compound & symmetry & case & method & remark & result \\
\hline
Si clathrate VIII & - & substitutional Ga (site 2 of 4), 1-in-46 replacement & PBE & - & substitution energy 1.16 eV \\
ordered Sn$_{0.25}$Ge$_{0.75}$ & No. 156 & neutral Sn monovacancy (site 2 of 2), supercell of 32 atoms & r2SCAN & doubtful & DOS within ~0.4 eV of E$_F$ 0.219 states/eV per atom \\